{"formula": "Ba6Sr8Ca", "sg": "R-3", "xc": "r2SCAN", "formation enthalpy [eV atom⁻¹]": 0.05}
{"formula": "As3CsRb", "sg": "Fmmm", "xc": "r2SCAN", "formation enthalpy [eV atom⁻¹]": -0.57}
{"formula": "Y3RuNi2", "sg": "P4/mmm", "xc": "PBEsol", "formation enthalpy [eV atom⁻¹]": -0.36}
{"formula": "Nb2Pt2S3SeTe4", "case": "nanosheet", "xc": "PET-MAD-S 1.6 (machine-learned potential)", "formation enthalpy [eV atom⁻¹]": -0.56}
{"formula": "MoRh8", "sg": "I4/mmm", "xc": "r²SCAN-L", "remark": "doubtful: it includes the strain energy of another functional's geometry", "formation enthalpy [eV atom⁻¹]": -0.12}
{"formula": "CrGeTa", "sg": "P-62m", "xc": "r2SCAN", "formation enthalpy [eV atom⁻¹]": -0.17}
{"formula": "MoNbZr", "sg": "Imma", "xc": "HSE06", "formation enthalpy [eV atom⁻¹]": -0.07}
{"formula": "Fe3Co", "sg": "P4/nmm", "xc": "PBEsol", "formation enthalpy [eV atom⁻¹]": -0.01}